Relaxed structures from a DFT study of these cases:
- an N dangling bond (backed by two Ga and one Al) with added F near the interface of Si3N4 on the polar faces of Al0.25Ga0.75N
- an N dangling bond (backed by two Ga and one Al) near the interface of Si3N4 on the polar faces of Al0.25Ga0.75N

They can include metastable forms and reference structures, such as a clean host or a free molecule. Learned potentials proposed many of the starting structures, and made any amorphous part.

A periodic cell (Al20FGa55H20N146Si50, charge +1, net moment 1 μB), relaxed in HSE06:
292
Lattice="11.4786 0 0 -0.4415 11.4701 0 -0.3003 -0.2072 23.7841" pbc="T T T"
H 7.21 10.319 0.032
N 10.204 1.184 0.472
N 0.051 6.605 0.519
N 9.18 4.391 0.681
N 6.069 4.995 0.735
N 7 1.958 0.785
N 3.852 2.675 0.8
N 0.757 3.495 0.838
N 10.559 9.661 0.823
N 4.296 11.079 0.788
N 8.297 7.349 0.899
N 2.121 8.882 0.856
N 1.635 0.395 0.959
N 3.094 5.771 0.959
N 5.202 8.013 1.022
N 7.46 10.408 1.006
Ga 8.749 2.48 1.249
Ga 10.14 7.834 1.32
Al 9.248 10.951 1.311
Ga 6.537 0.267 1.447
Al 0.404 1.656 1.365
Ga 5.695 3.16 1.4
Ga 10.962 4.853 1.396
Ga 7.824 5.551 1.427
Ga 1.793 7.029 1.377
Al 0.83 10.17 1.428
Ga 3.35 0.881 1.461
Ga 2.582 4.058 1.45
Al 4.745 6.2 1.491
Ga 7.009 8.619 1.542
Ga 3.858 9.35 1.547
N 9.22 10.922 3.229
N 0.354 1.739 3.275
N 8.789 2.501 3.251
N 10.965 4.832 3.305
N 10.097 7.824 3.281
N 0.856 10.062 3.334
N 6.522 0.197 3.383
N 3.488 0.945 3.394
N 5.66 3.306 3.351
N 2.575 4.033 3.398
N 7.818 5.531 3.351
N 4.82 6.306 3.391
N 1.732 7.099 3.371
N 6.937 8.597 3.445
N 3.89 9.318 3.454
Ga 1.679 0.432 3.929
Ga 10.094 1.226 3.943
Ga 6.999 2.003 3.94
Ga 9.201 4.275 3.946
Al 3.031 5.81 3.93
Ga 10.539 9.632 3.929
Ga 3.902 2.744 3.999
Ga 0.801 3.504 3.967
Al 6.09 5.037 3.984
Ga -0.037 6.595 3.99
Ga 8.327 7.324 3.972
Al 5.209 8.064 4.029
Al 2.127 8.84 4.013
Ga 7.449 10.422 3.973
Ga 4.342 11.141 4.058
N 1.692 0.453 5.897
N 10.094 1.219 5.894
N 6.987 1.952 5.905
N 3.895 2.743 5.936
N 0.772 3.536 5.919
N 9.25 4.293 5.895
N 6.107 5.033 5.863
N 2.994 5.834 5.851
N -0.036 6.552 5.938
N 8.332 7.353 5.905
N 5.19 8.121 5.901
N 2.159 8.845 5.907
N 10.531 9.643 5.879
N 7.419 10.447 5.921
N 4.367 11.126 5.998
Al 6.548 0.207 6.538
Ga 8.762 2.494 6.514
Ga 5.668 3.251 6.54
Ga 2.565 4.043 6.524
Al 10.98 4.796 6.52
Ga 7.874 5.552 6.497
Ga 4.771 6.311 6.517
Al 1.716 7.087 6.493
Ga 10.109 7.867 6.531
Ga 6.976 8.636 6.506
Al 3.891 9.359 6.529
Ga 9.209 10.909 6.544
Ga 3.449 0.959 6.573
Ga 0.382 1.73 6.559
Ga 0.826 10.14 6.554
N 6.538 0.216 8.44
N 10.989 4.791 8.416
N 7.828 5.556 8.43
N 1.722 7.096 8.38
N 6.948 8.627 8.448
N 3.921 9.332 8.417
N 3.423 1 8.533
N 0.416 1.698 8.529
N 8.757 2.503 8.456
N 5.632 3.283 8.495
N 2.609 4.006 8.482
N 4.827 6.317 8.474
N 10.103 7.91 8.472
N 0.844 10.192 8.525
N 9.211 10.914 8.495
Ga 9.197 4.313 9.027
Al 6.109 5.035 9.045
Ga -0.042 6.604 9.023
Ga 8.313 7.36 9.018
Al 5.225 8.095 9.023
Ga 10.087 1.235 9.107
Ga 6.982 1.998 9.094
Al 3.897 2.759 9.1
Ga 0.839 3.516 9.124
Ga 3.019 5.817 9.079
Ga 2.152 8.857 9.108
Ga 7.428 10.409 9.084
Ga 4.312 11.135 9.068
Al 1.717 0.454 9.172
Ga 10.558 9.692 9.189
N 6.13 5.012 10.937
N -0.021 6.65 10.948
N 8.342 7.39 10.927
N 5.217 8.104 10.91
N 3.902 2.773 11.001
N 9.191 4.325 10.951
N 2.964 5.852 11.023
N 7.434 10.42 11.047
N 4.269 11.056 11.013
N 1.694 0.46 11.103
N 10.068 1.301 11.052
N 7.038 1.985 11.067
N 0.814 3.503 11.121
N 2.179 8.813 11.075
N 10.559 9.76 11.211
Ga 10.964 4.874 11.518
Ga 4.784 6.294 11.524
Ga 6.472 0.17 11.599
Al 0.352 1.717 11.645
Al 8.787 2.589 11.57
Ga 5.671 3.243 11.613
Ga 7.859 5.632 11.584
Ga 10.096 7.907 11.606
Ga 6.988 8.608 11.565
Al 3.926 9.273 11.597
Ga 3.486 0.978 11.698
Al 1.669 7.078 11.667
Ga 9.134 11.032 11.746
Ga 2.596 4.07 11.754
Ga 0.944 10.12 11.863
H 0.227 1.52 13.224
H 3.792 1.159 13.295
N 6.101 0.02 13.439
N 8.952 2.965 13.375
N 10.793 5.214 13.446
N 5.017 6.151 13.414
N 8.072 5.791 13.505
N 1.391 7.158 13.541
N 9.987 7.829 13.504
N 6.986 8.321 13.463
N 2.933 4.317 13.628
N 4.054 8.707 13.556
N 5.568 3.178 13.72
N 9.014 0.018 13.819
N 1.581 9.831 13.817
H 6.536 3.438 13.931
H -0.02 4.548 13.862
Si 9.152 4.585 13.924
H 4.246 9.644 13.94
Si 8.391 7.435 14.021
Si 5.493 7.65 14.031
Si -0.216 6.851 14.105
Si 4.53 4.713 14.152
H 0.457 2.661 14.276
Si 2.383 8.341 14.311
Si 5.596 1.376 14.418
H 9.317 10.996 14.361
Si 8.85 1.741 14.546
Si 6.953 11.219 14.516
N 0.565 3.393 14.989
N 7.262 1.428 15.136
Si 2.177 3.93 15.099
Si 0.901 10.6 15.107
N 1.529 0.808 15.359
N 10.676 10.658 15.524
N 9.213 4.328 15.591
N 3.391 2.77 15.663
N 5.697 7.702 15.744
N 8.458 7.89 15.737
N 4.669 0.533 15.783
N 10.099 1.847 15.764
N 4.657 4.938 15.868
N -0.379 6.799 15.857
N 6.598 10.264 15.876
Si 10.629 3.466 16.003
N 2.798 8.006 16.009
Si -0.096 0.813 16.119
Si 3.029 1.208 16.094
H 9.067 5.122 16.197
N 1.94 5.232 16.274
Si 7.028 8.641 16.314
H 6.624 2.279 16.63
Si 4.602 3.44 16.694
Si 9.824 7.604 16.741
Si 4.372 7.931 16.735
N 1.277 10.009 16.744
Si 5.2 10.897 16.799
Si 3.436 5.417 17.045
Si 0.485 5.751 16.997
Si -0.368 10.206 17.144
N 5.957 2.66 17.323
N 4.207 9.58 17.33
Si 2.494 9.138 17.442
N 11.079 4.207 17.451
N 2.588 1.335 17.736
H 6.867 6.07 17.664
N 10.291 8.931 17.788
N -0.136 0.32 17.851
N 9.461 6.444 17.935
N 3.616 3.984 18.021
N 4.081 6.698 17.96
N 7.01 8.828 18.036
H 1.916 0.666 18.084
N 6.579 0.185 18.21
H 8.953 2.142 18.237
N 0.63 6.735 18.427
Si 7.99 6.018 18.617
Si 2.841 2.668 18.73
Si 6.027 1.746 18.765
Si 7.258 10.412 18.826
N 9.679 2.212 18.948
Si 10.102 3.894 18.898
N 8.437 4.484 19.207
Si 10.618 6.492 19.241
N 2.121 8.795 19.181
Si 10.369 0.686 19.269
N 8.93 10.699 19.343
Si 10.1 9.303 19.48
N 4.283 2.019 19.621
Si 6.513 8.103 19.582
Si 4.298 6.206 19.666
Si 1.627 7.232 19.773
N 1.62 3.005 19.903
N -0.441 4.926 19.917
N 4.113 10.698 19.888
N 5.464 4.855 19.999
N 2.599 5.825 20.11
N 7.53 6.841 20.082
N 6.597 2.559 20.165
N 4.93 7.783 20.2
N 9.925 7.766 20.169
N 6.62 9.698 20.242
Si 7.187 4.172 20.309
N 2.197 0.32 20.351
N 0.001 9.902 20.39
Si 1.775 10.038 20.393
Si 1.244 4.631 20.477
Si 3.869 0.591 20.558
Si 5.029 3.283 20.568
Si 1.185 1.566 20.915
Si 4.728 9.421 20.855
H -0.345 10.696 20.934
N 11.015 0.961 20.967
Si 8.727 7.351 21.319
H 0.185 8.183 21.331
N 0.721 7.317 21.375
N 3.056 9.716 21.698
Si 7.268 10.046 21.811
N 8.388 0.234 22.043
N 7.366 4.338 22.049
N 4.138 0.893 22.229
N 4.513 3.533 22.175
N 0.826 4.784 22.181
N 9.581 5.99 22.188
N 8.224 8.701 22.192
H 5.407 6.032 22.291
N 5.53 10.078 22.328
H 7.6 0.777 22.414
Si 9.824 1.236 22.382
N 1.679 2.229 22.425
N 10.124 3.014 22.387
Si -0.132 6.196 22.48
Si 8.981 4.385 22.701
Si 5.746 4.701 22.764
Si 4.052 10.787 22.835
Si 3.433 2.329 22.873
Si 0.389 3.314 22.901
F 4.734 7.735 23.381
H 1.92 8.68 23.622
H 10.217 9.437 23.585
H 7.943 7.322 23.675
